Formula  Functional  Remark  Forward barrier Ea,fwd, referenced to the adsorbed reactant [eV]
decomposition of surface-bound CH2C(O)CHC(CH)O to surface-bound CH2C(O)CHC(C)O and hydrogen adatom on Rh(100)  RPBE//rev-vdW-DF2  -  0.48
Ru(10-15): BH2OC(CH3)(CHC(CH3)(O))* -> BHOC(CH3)(CHC(CH3)(O))* + H*  rev-vdW-DF2  this method missed its lab check; a lower, chelated state may have been missed  0.08